Calculated properties

We ran HSE06@PBE on a (112̄0)-oriented BiSb surface (R3m, no. 160) (11.2 Å film) (remark: doubtful: the step to a band edge, which was taken from another method's bands, may not hold here) and found that its EA is 4.17 eV. When an isolated sheet of BiSbI₆ (R3, no. 146) (1 layer) is calculated with HSE, the EA is 3.77 eV. When a (1 0 0)-oriented HInO₂ surface (Pmn2₁, no. 31) (6.7 Å film) is calculated with PBE+D3, the EA is 5.10 eV. When a (0 1 0)-oriented YSc₂InAlN₅ surface (Imm2, no. 44) (9.2 Å film) is calculated with r²SCAN, the EA is 2.57 eV.